Calculated properties

## amorphous HfO2 with 6.7 OH per nm², reaction O-H* + MoCl5 → O-MoCl4* + HCl at a full inhibitor layer of 3-hexyne (bound by hexyne + H* → C6H11*; 2.5 per nm²), 1.19 nm² cell
r2SCAN+rVV10 results
remark: not checked against measurements; one patch of a glass that a learned potential made
reaction energy (from the separated reactants to the separated products): -0.17 eV

## Si(111) terminated with one H per outermost Si atom, etch step (*Si)SiH(OH)2 → *SiH + Si(OH)2(g) (Si(OH)2 leaving), surface area of 1.15 nm² per cell
r2SCAN+rVV10 results
remark: not checked against measurements
reaction energy (to the adsorbed products, before desorption): 1.59 eV

## elementary step Ru(PF3)* → Ru* + PF3* on the Al-terminated RuAl(100) slab
optB88-vdW//rev-vdW-DF2 results
remark: this method puts whole depositions too far uphill; an adsorbate has partly split
reaction energy (each species adsorbed separately): -0.02 eV

## fragmentation of gas-phase Mo(CO)3⁺ to CO⁺ and neutral Mo(CO)2
ωB97M-V//ωB97X-D3(BJ) results
remark: not checked against measurements; unsure, as CCSD(T) disagrees; a ground state's spin is unsure
dissociation energy at 0 K: 8.87 eV

## In-Ga-Zn oxide (amorphous, 1:3:6 metal atomic ratio), O atom (bonded to 1 Ga and 3 Zn; 3.91 Å from the defect) at interstitial H (charge -1; as a hydroxyl; nearest metals Ga at 2.3 Å, Zn at 2.4 Å, Zn at 2.7 Å, Zn at 2.8 Å and In at 3.0 Å)
LAK on r2SCAN geometries results
remark: such values missed their lab check; a learned potential made the glass; metals trap two of the electrons, and in HSE06 such forms are almost never as stable as charge +1
quadrupole coupling C_Q of ¹⁷O: 3.03 MHz

## cassiterite (tin dioxide), complex formed by a vacant oxygen site and aluminum incorporated on the tin sublattice (VO–AlSn), charge +2, spin 1/2, about Cs symmetry, nucleus: Al with 5 O at 1.79 to 2.03 Å, part of the defect, 2.03 Å from the atom with the most spin
r2SCAN on HSE06 geometries results
remark: the isotropic part lacks core polarization
isotropic ²⁷Al hyperfine coupling a: -16.6 MHz
axial ²⁷Al hyperfine coupling b (A∥ = a + 2b): 0.76 MHz

## gas-phase electron–HfCl2Br2 collision process yielding the HfCl2Br⁺ fragment ion, a neutral Br atom and 2 free electrons
B2GP-PLYP-D3(BJ)//ωB97X-D3(BJ) results
remark: not checked against measurements
thermochemical threshold energy at 0 K: 12.28 eV

## perovskite polymorph of BaTiO3, monoclinic Cm structure, constrained to the SrMoO3 lattice in the (001) film plane
DFT-LDA results
remark: not checked against measurements
strain energy relative to the stress-free cell: 3.0 meV per formula unit
mean in-plane stress (positive if tensile): -1.2 GPa
imposed biaxial strain (positive if tensile): -0.73 %